First-principles data

## free-standing (10-10)-cut membrane of corundum-structured Ga<sub>2</sub>O<sub>3</sub> (R-3c) comprising 10 cationic layers, H<sub>2</sub>O adsorbed on both surfaces at 3 per 67 Å² each, indexed to lattice parameters 5.0, 5.0 and 13.4 Å
r2SCAN+rVV10 results
remark: not checked against measurements
energy referenced to the bulk β phase (space group C2/m) and free H<sub>2</sub>O molecules at 0 K: 140.6 meV per cation
relative energy of the source crystal with respect to bulk monoclinic β (C2/m): -1.3 meV per cation